At the DFT (r2SCAN) level, MgCd<sub>2</sub>Y<sub>3</sub>Cu<sub>3</sub> in Amm2, #38 shows a density of states within about 0.4 eV of the Fermi level of 0.705 states/eV per atom and an energy of mixing from MgYCu and CdYCu in the P-62m structure of -6.212 meV/atom.
According to DFT (r2SCAN), CuAuO<sub>2</sub> in I4<sub>1</sub>22, #98 has a density of states within about 0.4 eV of the Fermi level of 0.472 states/eV per atom.
At the HSEsol level, TaRhP in Pnma, #62 shows a density of states within about 0.4 eV of the Fermi level of 0.406 states/eV per atom.
At the hybrid DFT (HSE06) level, a (110)-oriented film of Ti<sub>5</sub>Ru<sub>3</sub> (approx. thickness 9 Å, Fe instead of the outermost Ru) shows a density of states within about 0.2 eV of the Fermi level of 0.478 states/eV per atom.
According to N12-SX, CdHg<sub>2</sub>S<sub>2</sub>Se(0 1 0) in Cmc2<sub>1</sub>, #36 (7.3 Å slab) has a calculated smallest direct gap of 1.803 eV.
According to DFT-PBEsol, Ca<sub>2</sub>Au<sub>3</sub>Al<sub>4</sub>Si<sub>2</sub>(1 1 0) in Cmmm, #65 (12.2 Å slab) has a work function of 4.07 eV.
According to hybrid DFT (HSE06), GaAlAsSb(11-20) in R3m, #160 (10.4 Å slab) has a calculated band gap of 1.17 eV.
According to WC, Pt<sub>3</sub>Al in I4/mcm, #140 has a density of states within about 0.4 eV of the Fermi level of 0.506 states/eV per atom.
At the hybrid DFT (HSE06) level, neutral Ni<sub>Cu</sub> (next to 12 Cu and 1 Ni) in NiAg<sub>2</sub>Cu<sub>4</sub> in I4mm, #107 (supercell of 35 atoms) shows a density of states within about 0.4 eV of the Fermi level of 0.252 states/eV per atom.
At the TM level, a neutral Pt-on-Au antisite in Sc3Pt2Au in P4/mmm (24-atom cell) shows a density of states within about 0.4 eV of the Fermi level of 0.640 states/eV per atom.
According to DFT (r2SCAN), Pt<sub>2</sub>Ni<sub>2</sub>Cu<sub>5</sub>Al(1 0 0) in C2, #5 (6.3 Å slab) has a surface energy of 1.66 J/m².
At the DFT (r2SCAN) level, P<sub>C</sub> in HfRu<sub>3</sub>C in Pm-3m, #221 (site fraction 1/8) shows a lattice constant a of 4.091 Å, a mean distance from the doped site to its 6 nearest neighbours of 2.147 Å and a change in volume per atom of 2.363 %.
At the DFT (LDA) level, ordered ScTe<sub>0.5</sub>Se<sub>0.5</sub>(11-20) in P6<sub>3</sub>/mmc, #194 (9.7 Å slab) shows a density of states within about 0.4 eV of the Fermi level of 0.745 states/eV per atom.
At the DFT-PBEsol level, PtPd<sub>2</sub>Te<sub>6</sub> in R-3, #148 (remark: without LO-TO splitting) shows a top optical phonon of 184 cm⁻¹.
According to DFT (r2SCAN), Ba<sub>2</sub>Au<sub>6</sub>Ge<sub>3</sub>(10-10) in P-62m, #189 (13.6 Å slab) (remark: doubtful) has a density of states within about 0.2 eV of the Fermi level of 0.396 states/eV per atom.
At the DFT (r2SCAN) level, SrLaCo in Cmcm shows an elastic Debye temperature of 119.8 K.